{"formula": "a-SiO2 with OH coverage of 4.1 nm⁻²", "case": "Xe atom (in FXe; bonded to F, and to O of the surface) of reacted XeF2 (split into FXe (on O) and F (on Si)), coverage 0.69 per nm²", "xc": "r²SCAN on r²SCAN+rVV10 geometries", "remark": "one small patch, and a learned potential made the glass; the surface is metastable, as it has a lower form; other products may be lower; less sure, as electrons probably drifted into a level that the hole pulls down", "Bader charge of Xe (with the core hole, counting its charge) [e]": 1.51, "adsorbate's gain of Bader electrons with the core hole (which overstates the charge transfer)": 0.43}